{"formula": "Al diffusion along the coincidence interface of Cu(111) with N-terminated wurtzite AlN(000-1)", "case": "matched at 13:9 surface cells, rotated by 13.9°, AlN strained by -2.2% and -2.2%", "xc": "RPBE", "remark": "the same calculation in r2SCAN missed its lab check; an idealized interface; the cell's two interfaces act on each other across the thin layer", "migration energy of the substitutional aluminum–copper vacancy complex along [-101] [eV]": 1.40, "migration energy of the substitutional aluminum–copper vacancy complex along [1-21] [eV]": 1.40, "energy barrier for Al interstitial or interstitialcy migration along [-101] [eV]": 0.70, "energy barrier for Al interstitial or interstitialcy migration along [1-21] [eV]": 0.70}